First-principles data

Task: estimate the r²SCAN+D4 result for hcp Au (P63/mmc) (+1% biaxial strain in the (11-20) plane, other dimensions held) (remark: doubtful).
Answer: density of states within about 0.2 eV of the Fermi level 0.288 states/eV per atom

Q: What does PET-OMAD-S (machine-learned potential) give for a 2D sheet of dibismuth tritelluride (biaxial in-plane strain ε = +0.75%)?
A: The energy relative to the unstrained cell is 0.638 meV/atom and the mean in-plane stress, positive in tension is 0.408 N/m.

Task: estimate the DFT-PBEsol result for a 2D sheet of CrFeBr6 (biaxial in-plane strain ε = +1.6%) (remark: not the ground state).
Answer: electron affinity 6.16 eV

Task: estimate the DFT-PBE result for ordered Sn0.5Si0.5O2 (P-3m1).
Answer: volume 22.5 Å³/atom

Q: What does GLLB-SC give for ordered Ge0.25Si0.75 (Pm) ((001) in-plane biaxial strain of -3%)?
A: The calculated band gap is 0.34 eV.

Q: What does SevenNet-0 (machine-learned potential) give for SrCaTa2O6 (P4/mmm)?
A: The volume is 13.3 Å³/atom.

Task: estimate the PBE+U result for OsCrO4 (C2/m).
Answer: lattice constant a 9.350 Å, lattice constant b 5.801 Å, lattice constant c 4.739 Å and β of the conventional cell 92.20 °

Task: estimate the optB88-vdW result for Ti2NbN3 (I4/mmm).
Answer: calculated band gap 0.00 eV

Task: estimate the DFT-PBE result for a 2D sheet of ordered CdS0.5Se0.5.
Answer: formation energy -0.39 eV/atom

Q: What does PW91 give for TiVO4 (I-4m2)?
A: The density of states within about 0.2 eV of the Fermi level is 0.527 states/eV per atom, the spin polarisation near the Fermi level is 97.81 % and the largest spin moment on one atom is 0.967 μB.

Q: What does RPBE give for GaNbC2 (P63mc)?
A: The volume is 14.0 Å³/atom.

Q: What does DFT-PBEsol give for Co6PdGaN2 (P4/mmm)?
A: The density of states within about 0.2 eV of the Fermi level is 1.095 states/eV per atom, the spin polarisation near the Fermi level is -53.73 % and the largest spin moment on one atom is 1.402 μB.